* Mn3ZnC [Pm-3m], +1.2% biaxial strain in the (110) plane: PBEsol+DMFT largest lasting moment of a d shell in the paramagnet 2.822 μB, largest instantaneous moment of a d shell 3.167 μB
* cubic HfMnRuRh [No. 216]: PBEsol+DMFT largest lasting moment of a d shell in the paramagnet 3.875 μB, largest instantaneous moment of a d shell 3.991 μB
* orthorhombic NiZnSi [No. 74]: PBEsol+DMFT largest lasting moment of a d shell in the paramagnet 0.039 μB, largest instantaneous moment of a d shell 0.926 μB, mass enhancement of the quasiparticles 1.082
* ZrWV2 [Fm-3m]: PBEsol+DMFT largest lasting moment of a d shell in the paramagnet 0.552 μB, largest instantaneous moment of a d shell 1.951 μB, mass enhancement of the quasiparticles 1.366